Simulation summary

[r²SCAN+rVV10] RuAl(110) (clean surface), surface Ru atom (bonded to 6 Al and 4 Ru, and to 2 C and Co of the adsorbate; 0.3 Å above the adsorbate-free surface's top heavy atom) beside reacted CoCp2 (split into C10H8Co (on Ru) and 2 × H (on Ru)), surface coverage 1.00 nm⁻² (remark: other products may be lower): shortest bond length Ru-Al = 2.62 Å, longest bond length Ru-Al = 2.80 Å, shortest bond length Ru-Ru = 2.96 Å, longest bond length Ru-Ru = 3.21 Å, shortest bond length Ru-C (to the adsorbate) = 2.33 Å, longest bond length Ru-C (to the adsorbate) = 2.34 Å
[ωB97M-V//ωB97X-D3(BJ)] OF⁻ + H dissociation channel of electron attachment to an isolated HOF molecule (remark: not checked against measurements): thermochemical threshold energy at 0 K = 1.95 eV
[HSE] wurtzite GaN (space group P63mc), P on N's site next to a vacancy of N, charge 0, spin 1/2, about Cs symmetry, nucleus: Ga with 3 N at 1.96 to 1.97 Å and 1 Ga at 2.65 Å, 3.2 Å from the atom with the most spin (remark: the isotropic part lacks core polarization): isotropic ⁶⁹Ga hyperfine coupling a = 502 MHz, axial ⁶⁹Ga hyperfine coupling b (A∥ = a + 2b) = 27.6 MHz
[ωB97X-D3(BJ)] gaseous Nb(O)H3⁻, doublet, anion of: trihydridooxoniobium: Hirshfeld charge on the Nb atom = 0.30 e, Hirshfeld charge on the O atom = -0.51 e, least positive Hirshfeld charge on one H atom = -0.28 e, most positive Hirshfeld charge on one H atom = -0.25 e, Hirshfeld spin population on the Nb atom = 0.93, Hirshfeld spin population on the O atom = -0.01
[transition-state theory on r²SCAN+rVV10] Si4O5N2 with an amorphous structure, one NH3 molecule, passing through a ring of 8 Si, 4 N and 4 O at one periodic cell's bottleneck, centred 1.95 Å from the nearest atom of the undisturbed structure, closest contact 2.32 Å between H of the gas and O of the glass (remark: not checked against measurements; a learned potential made the glass; may hold only below about 10^-3 Pa; uncertain by an order of magnitude or more; a real film may be far more permeable): log10 of the permeability in mol/(m s Pa) (that cell's, dilute gas, 25 °C) = -26.4
[optB88-vdW//r²SCAN+rVV10] W (110), bare, reaction EtSH → SEt* + H* (by S-H scission; EtSH = ethanethiol), slab cell with a surface area of 1.13 nm² (remark: not checked against measurements): reaction energy (from the separated reactants to the adsorbed products) = -3.18 eV
[scalar-relativistic ωB97M-V] isolated neutral W–Tl diatomic system, zero of energy at infinitely separated atoms, lowest electronic state obtained (remark: not checked against measurements; lacks spin-orbit coupling, which matters here): interaction energy (1.2 Å apart) = 140.8 eV, interaction energy (1.3 Å apart) = 93.40 eV, interaction energy (1.4 Å apart) = 62.53 eV, interaction energy (1.5 Å apart) = 41.74 eV, interaction energy (1.6 Å apart) = 27.73 eV, interaction energy (1.8 Å apart) = 12.03 eV
[RPBE//rev-vdW-DF2] the reaction NbCl5(g) + 11/2 SiHCl3(g) + H2(g) → NbSi2(s) + 7/2 SiCl4(g) + 15/2 HCl(g) (remark: this method missed its lab check, putting depositions too far uphill): electronic reaction energy = 3.84 eV, reaction free energy with each gas at 1 bar (200 °C) = 1.93 eV, reaction free energy with each gas at 1 bar (300 °C) = 1.55 eV, reaction free energy with each gas at 1 bar (400 °C) = 1.17 eV
[detailed balance with unit sticking on optB88-vdW//rev-vdW-DF2] Cu(acac)2 adsorbed on Al-terminated θ-CuAl2(001), acac: acetylacetonate (remark: the same calculation in rev-vdW-DF2 missed its lab check on binding energies; a bond is so stretched that an adsorbate may be little more than its pieces): log10 of the desorption rate constant in s⁻¹ (200 °C) = -30.6, log10 of the desorption rate constant in s⁻¹ (300 °C) = -21.8, log10 of the desorption rate constant in s⁻¹ (400 °C) = -15.7
[RPBE ΔSCF on r²SCAN+rVV10 geometries] Mo(110), with half a layer of O in threefold hollows (2×1), Cl atom (in Cl4Mo; bonded to Mo; one of 2 alike) of reacted MoCl5 (split into Cl4Mo (on Mo and O) and Cl (on Mo)), coverage 0.89 per nm² (remark: not checked against measurements; other products may be lower): core-level Cl 2p3/2 binding-energy shift (relative to Cl bonded to H in gaseous HCl, after adding the adsorbate-free surface's work function) = -4.87 eV
[LAK on r²SCAN geometries] glassy InGaZnO4, Ga atom (bonded to 4 O at 1.83 to 1.92 Å), no defects, quench #2 (remark: such values missed their lab check; a learned potential made the glass): quadrupole coupling C_Q of ⁷¹Ga = 28.5 MHz
[r²SCAN] amorphous InGaZnO_x (In/Ga/Zn molar ratio 3/1/1), Ga atom (bonded to 5 O at 1.82 to 2.12 Å), no defects, quench #1 (remark: such values missed their lab check; a learned potential made the glass): quadrupole coupling C_Q of ⁷¹Ga = 21.5 MHz, field-gradient asymmetry η = 0.31
[r²SCAN on HSE06 geometries] α-aluminum oxide, Al monovacancy, charge +3, spin 2, about C1 symmetry, nucleus: O with 3 Al at 1.88 to 1.96 Å, with the most spin, mean of 3 alike (remark: a lower, rearranged state exists; the state is in doubt; the ground state is unsure; in a test radical the isotropic part was over 25% off the all-electron value): isotropic ¹⁷O hyperfine coupling a = -23.9 MHz, axial ¹⁷O hyperfine coupling b (A∥ = a + 2b) = -27.7 MHz
[ωB97X-D3(BJ)] gaseous CaH⁻, singlet, anion of: calcium monohydride: zero-point energy = 0.067 eV, harmonic wavenumber = 1079 cm-1
[optB88-vdW//rev-vdW-DF2] MoOI* → MoI* + O* on the Si-terminated (10-11) surface of hexagonal MoSi2 (remark: the same calculation in rev-vdW-DF2 missed its lab check): activation barrier from the adsorbed reactant = 0.50 eV
[LDA on r²SCAN+rVV10 geometries] free-standing (110) slab of tetragonal (P42/nmc) HfO2 with 6 cation layers, hkl in the 3.6 × 3.6 × 5.2 Å cell setting, O → 2 F substitution at a coverage of 2 per 26 Å² on each surface (remark: not checked against measurements): energy of the crystal that it was cut from relative to the bulk monoclinic (P21/c) phase = 114.6 meV per cation
[r²SCAN-D4//ωB97X-D3(BJ)] the gas-phase ion-pair formation e⁻ + SiMe3(CH2tBu) → SiMe3⁻ + CH2tBu⁺ (rearranged) + e⁻ (remark: not checked against measurements): thermochemical threshold energy at 0 K = 9.19 eV
[RPBE on r²SCAN+rVV10 geometries] ferroelectric Pca2_1 ZrO2(001) film sandwiched between Ti(0001) electrodes under short-circuit conditions, t = 8 cation layers, hcp Ti strained to film, monodomain, abrupt interfaces, P = 0 for cubic fluorite (remark: the same calculation in r2SCAN+rVV10 missed its lab check; includes any change in the interface's bonding): change in the electron barrier on polarization switching (pointing away from the electrode minus toward it) = 0.06 eV
[HSE] HfNiP (space group No. 62), r2SCAN cell and atomic positions, with c > a > b: product ρλ of resistivity and mean free path (constant mean free path, along a) = 16.4 ×10⁻¹⁶ Ω m², product ρλ of resistivity and mean free path (constant mean free path, along b) = 29.1 ×10⁻¹⁶ Ω m², product ρλ of resistivity and mean free path (constant mean free path, along c) = 25.5 ×10⁻¹⁶ Ω m², product ρλ of resistivity and mean free path (constant mean free path, from the conductivity's mean over directions) = 22.3 ×10⁻¹⁶ Ω m²
[harmonic transition-state theory on rev-vdW-DF2] splitting of CCCCC* into CCC* + C2* on the mixed aluminum/cobalt-terminated CoAl(110) surface (remark: this method missed its lab check on barriers): log10 of the forward rate constant in s⁻¹ (200 °C) = -1.5, log10 of the forward rate constant in s⁻¹ (300 °C) = 1.1, log10 of the forward rate constant in s⁻¹ (400 °C) = 2.9
[PBEsol + Landauer transport] (11-24) twin boundary in WC-type WC (remark: the same calculation in r2SCAN missed its lab check on pure metals' clean boundaries; a lower structure may exist): specific resistance = 7.44 fΩ m², mean electron reflection probability = 67.6 %, Landauer conductance per area = 0.09092 ×10¹⁵ S/m²
[r²SCAN+rVV10] a free-standing (111) film of 3 cation layers cut from polar orthorhombic (Pca21) ZrO2, polar axis c, with 4 H2O taken up on each face per 46 Å² cell (remark: not checked against measurements): mean cation Bader charge in cation layer 1 (counted from the polarization's positive face) = 2.68 e, mean cation Bader charge in cation layer 2 (counted from the polarization's positive face) = 2.68 e, mean cation Bader charge in cation layer 3 (counted from the polarization's positive face) = 2.69 e
[r²SCAN+rVV10] amorphous In2O3, reaction In-O + H2O → In-OH + H-O of one molecule with one In-O bond, at one 2.15 Å bond picked as typical, with the attacked In bonded to 5 O, and the leaving O to 4 In at angles of 96°, 102° and 110° to the bond (remark: a learned potential made the glass; other bonds change too; the molecule falls apart with no barrier; the attacked bond doesn't fully break; counted from a lower form of the glass): zero-point correction to the reaction energy (from the free gas and the empty glass) = 0.15 eV
[LDA] perovskite SrTiO3 with 1 N and 1 F both substituting for O per 8 formula units, most stable configuration found, fully relaxed, P1 symmetry, pseudocubic a ≤ b ≤ c, clamped single-domain values at 0 K (remark: the same calculation in r2SCAN+rVV10 missed its lab check; functionals disagree on how polar it is; the cell is polar, so this may be a frozen ferroelectric's response; its symmetry isn't settled; omits the quantum motion that keeps real SrTiO3 non-polar): permittivity between fields of ±1 MV/cm (along a) = 160, polarization induced by 1 MV/cm (along a, in the stiffer sense) = 12.32 μC/cm², energy density stored at 1 MV/cm (along a, in the stiffer sense) = 5.16 J/cm³, polarization induced by 1 MV/cm (along a, in the softer sense) = 15.84 μC/cm², energy density stored at 1 MV/cm (along a, in the softer sense) = 6.11 J/cm³